{"formula": "Si", "case": "Ga-vacancy complex (V_Si–Ga_Si), charge -1, spin 1, about C3v symmetry, nucleus: Si with 4 Si at 2.35 to 2.37 Å, 2.37 Å from the atom with the most spin, mean of 6 alike", "xc": "PBEsol on HSE06 geometries", "remark": "the isotropic part lacks core polarization", "²⁹Si isotropic hyperfine coupling constant [MHz]": -6.83, "²⁹Si dipolar hyperfine coupling T (A∥ = a_iso + 2T) [MHz]": -2.15}